DFT results

Task: estimate the HSE06 hybrid DFT result for La₃MnGa₃Ge₂(101̄0) (No. 189) (18.7 Å film) (remark: not the ground state).
Answer: computed energy gap 0.0 eV

Task: estimate the HSE06 hybrid DFT result for neutral antisite gold on the zinc sublattice (10-fold site) in CaAu₂Zn₅ (No. 71) (24-atom cell).
Answer: N(E) within ~0.4 eV of E_F 0.330 states/eV per atom

Task: estimate the optB88-vdW result for W substituting for Mo in Nb2Mo2O11 (R-3m) (1 in 4).
Answer: computed widest gap in the density of states around E_F 2.137 eV and computed HOMO-LUMO energy gap ΔE_HL 2.137 eV

Task: estimate the GGA-PBEsol result for Ti₆In₆PN₂ (No. 12).
Answer: ΔE_f -0.8 eV atom⁻¹

Task: estimate the MACE-MPA-0 (machine-learned potential) result for tetragonal SiS₂.
Answer: incompressibility 26 GPa

Q: What does HSE06 hybrid DFT give for iridium-site nickel in Sr₂IrGe (No. 160) (14.3% Ni)?
A: The N(E) within ~0.4 eV of E_F is 0.642 states/eV per atom.

Q: What does r²SCAN+SOC give for a neutral C vacancy (site 5 of 7) in Hf4Zr3C7 (R3m) (42-atom cell, from the pure elements) (remark: doubtful: it includes the strain energy of another functional's geometry)?
A: The formation enthalpy is 1.3 eV.

Task: estimate the r2SCAN meta-GGA result for the (001) surface of Co2PtNi2 (C2/m) (8.1 Å film).
Answer: magnetic moment per atom 1.2 Bohr magnetons per atom

Q: What does r2SCAN meta-GGA give for Zr₂PdSi₂ (No. 127)?
A: The N(E) within ~0.4 eV of E_F is 0.370 states/eV per atom.

Q: What does HSE06 hybrid DFT give for In₃S₄ (No. 227)?
A: The N(E) within ~0.4 eV of E_F is 0.297 states/eV per atom.

Q: What does GGA-PBEsol give for the (010) surface of PtPdSi2 (Pmc21) (12.0 Å film)?
A: The work function Φ is 4.8 eV.

Q: What does HSE06 hybrid DFT give for the (11-20) surface of Mg4Pt2InAl (P-6m2) (6.7 Å film)?
A: The N(E) within ~0.2 eV of E_F is 0.428 states/eV per atom.

Q: What does MACE-MPA-0 (machine-learned potential) give for TlCrVI₆ (No. 149)?
A: The lowest optical-branch frequency at the BZ center (negative for an imaginary mode) is 23.66 1/cm.

Q: What does GGA-PBEsol give for RbNa₂Bi(100) (No. 59) (10.9 Å film)?
A: The conduction band minimum below the vacuum level is 3.0 eV.

Task: estimate the WC result for Rb2MoOBr5 (I4mm).
Answer: maximum atom-resolved spin moment 0.831 μ_B

Q: What does r2SCAN meta-GGA give for Fe2NiB2 (Immm)?
A: The computed energy gap is 0.0 eV.